Hf₃Se₅S (space group P31m, trigonal) was studied in MS2 (remark: doubtful: it includes the strain energy of another functional's geometry), where its mixing energy relative to HfSe₂ and HfS₂ in the P3̄m1 structure equals 0.865 meV atom⁻¹.